DFT results

Crystal; Symmetry; Theory; r²SCAN band gap including spin–orbit coupling [eV]
RbPbAt₃; R3c; r²SCAN with spin-orbit coupling; 0.40
Ga4WO6Se2; Pm; r²SCAN with spin-orbit coupling; 1.31